When hexagonal LaCl3 is calculated with r²SCAN, the cell volume per atom is 27.0 Å³ per atom. We ran r2SCAN+rVV10 on Rb3PSe4 (space group Pnma) and found that its cell volume per atom is 32.8 Å³ per atom. We ran r2SCAN+rVV10 on CsTlF2 (cesium thallium fluoride) (space group Pmmn, orthorhombic) and found that its cell volume per atom is 23.1 Å³ per atom. When Ru2Ir2B (ruthenium iridium boride) (space group P63/mmc, hexagonal) is calculated with r²SCAN, the cell volume per atom is 12.4 Å³ per atom.